Computed values

* Zr0.857W0.143S2 (space group P-3m1), random alloy: r2SCAN+rVV10 formation energy per atom -1.6 eV per atom
* Gd2.667Y0.333GaO6 (space group Cmc21), chemically disordered alloy: r²SCAN formation energy per atom -3.4 eV per atom
* Nb5Se3Te (space group I4/m), chemically disordered alloy: r²SCAN formation energy per atom -0.7 eV per atom
* Mg0.492Ca0.508S (space group Fm-3m), chemically disordered alloy: r²SCAN formation energy per atom -2.0 eV per atom
* In0.5Ga0.5N (space group P63mc), chemically disordered alloy: r²SCAN formation energy per atom -0.3 eV per atom
* Ce0.25La0.75Fe2P2 (space group I4/mmm), chemically disordered alloy: r²SCAN formation energy per atom -0.9 eV per atom
* Ti3Al0.25Ga0.75 (space group P63/mmc), chemically disordered alloy: r²SCAN formation energy per atom -0.3 eV per atom
* La2NiRuO6 (space group P21/c): r²SCAN formation energy per atom -2.5 eV per atom